First-principles data

Sc2ZrZn (space group P4mm) by MACE-MPA-0 (machine-learned potential) → K0 55 GPa
SnGe2SiO8 (space group P-4) by DFT-PBEsol → K0 23 GPa
Sn2Si2CGe3 (space group Pmm2) by DFT-r2SCAN → K0 80 GPa
Ba3SSe2 (space group P-3m1) by DFT (LDA) → K0 46 GPa
LaFBrI (space group R3m) by PET-MAD-S 1.6+D3(BJ) (machine-learned potential) → K0 27 GPa
Mg4ZrSnO8 (space group P2/m) by MACE-MPA-0 (machine-learned potential) → K0 138 GPa
Cs2TeCl4Br2 (space group I4/mmm) by PET-OMat-S (machine-learned potential) → K0 8 GPa
Mg3Al2O6 (space group R3m) by PET-MAD-S 1.6 (machine-learned potential) → K0 162 GPa
Al3AsSb2 (space group P3m1) by DFT-PBEsol → K0 58 GPa
RbAg2YCl6 (space group R-3) by SevenNet-l3i5 (machine-learned potential) → K0 13 GPa
HfVBr6 (space group P-31m) by PET-OMat-S+D3(BJ) (machine-learned potential) → K0 14 GPa
half-Heusler HfIrBi (space group F-43m) by DFT (LDA) → K0 161 GPa
CsTl2I3 (space group P-3m1) by DFT-PBEsol → K0 15 GPa
HfTi3Mo2Pt2 (space group I4mm) by DFT-PBEsol → K0 196 GPa
TaRhPt (space group P6_3/mmc) by PET-OMat-S (machine-learned potential) → K0 243 GPa
Hf6Al3C2N (space group C2/m) by PET-OMat-S (machine-learned potential) → K0 135 GPa
SrCaMgAsBi (space group Cmc21) by PET-OMAD-S (machine-learned potential) → K0 35 GPa
CuAl7 (space group P4/mmm) by DFT-PBEsol → K0 92 GPa
Nb2RuMo (space group Pmmm) by PET-OMAD-S (machine-learned potential) → K0 219 GPa
In3BAs3Sb (space group Pm) by SOGGA → K0 59 GPa
BaLi2AlS4 (space group I222) by DFT-PBEsol → K0 42 GPa
HgHCl (space group P1) by HSE06+D3(BJ) → K0 9 GPa
BaSrPd2P2 (space group P-3m1) by DFT-HSE06 → K0 75 GPa
B2NP (space group P3m1) by N12 → K0 224 GPa
HgHfN2 (space group R-3m) by DFT-PBEsol → K0 170 GPa
CaYIr2Rh2 (space group Imm2) by PET-OMAD-S (machine-learned potential) → K0 166 GPa
InSnSb2 (space group R-3m) by DFT-PBEsol → K0 58 GPa
HfW2TiO8 (space group Imm2) by DFT-PBEsol → K0 251 GPa
ScInAl2N4 (space group C2/m) by HISS → K0 251 GPa
W3MoS4O4 (space group Pm) by rVV10 → K0 77 GPa
Ge3SeTe2 (space group Immm) by PET-OMat-S (machine-learned potential) → K0 46 GPa
Ga3AlP2As2 (space group Cmm2) by PET-OMAD-S (machine-learned potential) → K0 73 GPa